Computed values

Within DFT (r2SCAN), TiMo2Si6 in C222 is found to have a spectral reflectance R(λ) at 450 nm of 51 %, a spectral reflectance R(λ) at 550 nm of 51 %, a spectral reflectance R(λ) at 633 nm of 52 % and a spectral reflectance R(λ) at 650 nm of 52 %.